Computed values

formula & symmetry & functional & result \\
\hline
BaCaMgAl & F$\bar{4}$3m, no. 216 & r²SCAN & shortest Ba–Al bond length 3.50 Å; shortest Ba–Mg bond length 3.50 Å; shortest Ca–Mg bond length 3.50 Å \\
CaCuSb & P-6m2 & r²SCAN & shortest Cu–Sb bond length 2.55 Å; shortest Ca–Sb bond length 3.27 Å; shortest Ca–Cu bond length 3.28 Å \\
TiCo$_4$Ir & F$\bar{4}$3m, no. 216 & r²SCAN & shortest Co–Co bond length 2.34 Å; shortest Co–Ir bond length 2.75 Å; shortest Ti–Co bond length 2.75 Å \\
NiPtZn & Amm2, no. 38 & r²SCAN & shortest Ni–Pt bond length 2.56 Å; shortest Pt–Zn bond length 2.56 Å; shortest Ni–Zn bond length 2.60 Å \\
Nb$_2$WO$_6$ & P4$_2$/mnm, no. 136 & r²SCAN+U & shortest Nb–O bond length 2.01 Å; shortest W–O bond length 2.05 Å \\
Cs$_2$BeBr$_4$ & Pnma, no. 62 & r²SCAN+rVV10 & shortest Be–Br bond length 2.18 Å; shortest Cs–Br bond length 3.54 Å \\
CsNd2CuS4 & Cmcm & r²SCAN+rVV10 & shortest Cu–S bond length 2.34 Å; shortest Nd–S bond length 2.77 Å; shortest Cs–S bond length 3.37 Å \\
CsLiPuS3 & P21/m & r²SCAN+rVV10 & shortest Li–S bond length 2.42 Å; shortest Pu–S bond length 2.60 Å; shortest Cs–S bond length 3.55 Å \\
BaSrMgSn & F-43m & r²SCAN & shortest Ba–Mg bond length 3.61 Å; shortest Ba–Sn bond length 3.61 Å; shortest Sr–Mg bond length 3.61 Å \\
KBiTiO$_4$ & P2$_1$/c, no. 14 & r²SCAN & shortest Ti–O bond length 1.73 Å; shortest Bi–O bond length 2.21 Å; shortest K–O bond length 2.73 Å \\
CsLiReBr$_6$ & P$\bar{3}$1c, no. 163 & r²SCAN+rVV10 & shortest Re–Br bond length 2.52 Å; shortest Li–Br bond length 2.68 Å; shortest Cs–Br bond length 3.56 Å \\
LiPb$_2$BiO$_4$ & Pmmn, no. 59 & r²SCAN+rVV10 & shortest Li–O bond length 1.99 Å; shortest Bi–O bond length 2.12 Å; shortest Pb–O bond length 2.17 Å \\
TaFePd$_{14}$ & P4/mmm, no. 123 & r²SCAN & shortest Fe–Pd bond length 2.71 Å; shortest Pd–Pd bond length 2.71 Å; shortest Ta–Pd bond length 2.71 Å \\
La$_5$NiGe$_2$ & Pbam, no. 55 & r²SCAN & shortest La–Ni bond length 2.79 Å; shortest La–Ge bond length 3.16 Å \\
USnBr$_6$ & P$\bar{1}$, no. 2 & r²SCAN+rVV10 & shortest U–Br bond length 2.77 Å; shortest Sn–Br bond length 2.92 Å \\
Ag$_6$InAl$_2$ & C2/c, no. 15 & r²SCAN & shortest Ag–Al bond length 2.73 Å; shortest Ag–In bond length 2.86 Å \\